Formula  Space group  Case  Functional  Remark  Highest optical phonon frequency at Γ [cm-1]
trigonal CdZnSrF$_{6}$  P312  +1% (0001) biaxial strain  DFT (r2SCAN)  without LO-TO splitting  427
tetragonal Ru$_{5}$CoTa$_{2}$  I4/mmm  pressure: 3 GPa  MACE-MPA-0 (machine-learned potential)  without LO-TO splitting  237